1. Sr3Pd2Ag4 (C2/m): DFT (r2SCAN) electron occupation of the 4d subshell per palladium atom 9.7, barycentre of the filled part of the Pd 4d band referenced to the Fermi energy -2.22 eV, electron occupation of the 4d subshell per silver atom 9.9, barycentre of the filled part of the Ag 4d band referenced to the Fermi energy -4.83 eV
2. Cd2PdNpO6 (C2/m): r²SCAN+U electron occupation of the 5f subshell per neptunium atom 3.6, VBM-referenced center of mass of the occupied Np 5f partial DOS -2.21 eV, electron occupation of the 2p subshell per oxygen atom 4.8, VBM-referenced center of mass of the occupied O 2p partial DOS -3.26 eV
3. Ba2ZnGe3 (P6_3/mmc): DFT (r2SCAN) electron occupation of the 5p subshell per barium atom 6.0, barycentre of the filled part of the Ba 5p band referenced to the Fermi energy -13.93 eV, electron occupation of the 3d subshell per zinc atom 10, barycentre of the filled part of the Zn 3d band referenced to the Fermi energy -7.44 eV, electron occupation of the 4s subshell per germanium atom 1.6, barycentre of the filled part of the Ge 4s band referenced to the Fermi energy -8.43 eV
4. Sc2Rh3In (P-3m1): DFT (r2SCAN) electron occupation of the 3d subshell per scandium atom 1.8, barycentre of the filled part of the Sc 3d band referenced to the Fermi energy -2.78 eV, electron occupation of the 4d subshell per rhodium atom 8.4, barycentre of the filled part of the Rh 4d band referenced to the Fermi energy -2.84 eV, electron occupation of the 5s subshell per indium atom 1.1, barycentre of the filled part of the In 5s band referenced to the Fermi energy -6.71 eV
5. NiRhPtAl (I-4m2): DFT (r2SCAN) electron occupation of the 3p subshell per aluminum atom 2.2, barycentre of the filled part of the Al 3p band referenced to the Fermi energy -4.35 eV
6. Ba2NiBi5 (I4mm): r²SCAN+rVV10 electron occupation of the 5p subshell per barium atom 6.0, barycentre of the filled part of the Ba 5p band referenced to the Fermi energy -13.88 eV, electron occupation of the 3d subshell per nickel atom 9.0, barycentre of the filled part of the Ni 3d band referenced to the Fermi energy -1.61 eV, electron occupation of the 6s subshell per bismuth atom 1.9, barycentre of the filled part of the Bi 6s band referenced to the Fermi energy -10.75 eV
7. BaYAg10 (Pmmm): DFT (r2SCAN) electron occupation of the 5p subshell per barium atom 6.0, barycentre of the filled part of the Ba 5p band referenced to the Fermi energy -14.08 eV, electron occupation of the 4d subshell per yttrium atom 1.9, barycentre of the filled part of the Y 4d band referenced to the Fermi energy -2.20 eV, electron occupation of the 4d subshell per silver atom 9.9, barycentre of the filled part of the Ag 4d band referenced to the Fermi energy -4.92 eV
8. bismuth vanadate (Pnna): DFT (r2SCAN) electron occupation of the 6s subshell per bismuth atom 1.7, VBM-referenced center of mass of the occupied Bi 6s partial DOS -7.94 eV, electron occupation of the 6p subshell per bismuth atom 1.3, VBM-referenced center of mass of the occupied Bi 6p partial DOS -3.60 eV, electron occupation of the 3d subshell per vanadium atom 2.9, VBM-referenced center of mass of the occupied V 3d partial DOS -3.51 eV
9. BaMg5Zn2 (Immm): DFT (r2SCAN) electron occupation of the 5p subshell per barium atom 6.0, barycentre of the filled part of the Ba 5p band referenced to the Fermi energy -13.75 eV, electron occupation of the 3d subshell per zinc atom 10, barycentre of the filled part of the Zn 3d band referenced to the Fermi energy -7.32 eV
10. Ce2GaNbN5 (Cmc2_1): DFT (r2SCAN) electron occupation of the 4p subshell per gallium atom 0.9, barycentre of the filled part of the Ga 4p band referenced to the Fermi energy -4.37 eV, electron occupation of the 4d subshell per niobium atom 2.9, barycentre of the filled part of the Nb 4d band referenced to the Fermi energy -4.22 eV, electron occupation of the 2p subshell per nitrogen atom 4.0, barycentre of the filled part of the N 2p band referenced to the Fermi energy -3.42 eV
11. LaOsGeSi (P21/m): DFT (r2SCAN) electron occupation of the 5d subshell per lanthanum atom 2.2, barycentre of the filled part of the La 5d band referenced to the Fermi energy -2.67 eV, electron occupation of the 4f subshell per lanthanum atom 0.2, barycentre of the filled part of the La 4f band referenced to the Fermi energy -1.86 eV, electron occupation of the 5d subshell per osmium atom 7.2, barycentre of the filled part of the Os 5d band referenced to the Fermi energy -2.82 eV
12. C3H5NS2 (P-1): r²SCAN+rVV10 electron occupation of the 2p subshell per carbon atom 2.7, VBM-referenced center of mass of the occupied C 2p partial DOS -5.70 eV, electron occupation of the 1s subshell per hydrogen atom 0.6, VBM-referenced center of mass of the occupied H 1s partial DOS -6.40 eV, electron occupation of the 2p subshell per nitrogen atom 3.6, VBM-referenced center of mass of the occupied N 2p partial DOS -6.29 eV
13. Ta8Mo (I4/mmm): DFT (r2SCAN) electron occupation of the 5d subshell per tantalum atom 4.0, barycentre of the filled part of the Ta 5d band referenced to the Fermi energy -1.77 eV, electron occupation of the 4d subshell per molybdenum atom 5.3, barycentre of the filled part of the Mo 4d band referenced to the Fermi energy -1.92 eV
14. Pa2ICl8 (C2/m): r²SCAN+rVV10 electron occupation of the 6d subshell per protactinium atom 2.4, electron occupation of the 5f subshell per protactinium atom 1.7, VBM-referenced center of mass of the occupied Pa 5f partial DOS -2.53 eV, electron occupation of the 5p subshell per iodine atom 5.1, VBM-referenced center of mass of the occupied I 5p partial DOS -2.72 eV, electron occupation of the 3p subshell per chlorine atom 5.2
15. C7H4Ag2O6S (P-1): r²SCAN+rVV10 electron occupation of the 4d subshell per silver atom 9.9, VBM-referenced center of mass of the occupied Ag 4d partial DOS -1.82 eV, electron occupation of the 1s subshell per hydrogen atom 0.6, VBM-referenced center of mass of the occupied H 1s partial DOS -6.63 eV, electron occupation of the 2p subshell per carbon atom 2.6, VBM-referenced center of mass of the occupied C 2p partial DOS -5.33 eV
16. LaMg2SnSi (I4mm): DFT (r2SCAN) electron occupation of the 5d subshell per lanthanum atom 2.3, barycentre of the filled part of the La 5d band referenced to the Fermi energy -2.02 eV, electron occupation of the 4f subshell per lanthanum atom 0.2, barycentre of the filled part of the La 4f band referenced to the Fermi energy -1.28 eV, electron occupation of the 5s subshell per tin atom 1.5, barycentre of the filled part of the Sn 5s band referenced to the Fermi energy -7.68 eV